r2SCAN+rVV10 predicts that a surface Ru atom (bonded to 6 Al and 4 Ru, and to 2 C and Co of the adsorbate; 0.3 Å above the adsorbate-free surface's top heavy atom) beside reacted CoCp2 (split into C10H8Co (on Ru) and 2 × H (on Ru)) on bare RuAl(110) (coverage 1.00 per nm²) (remark: other products may be lower) has a substrate–adsorbate bond distance d(Ru–Co) of 2.85 Å.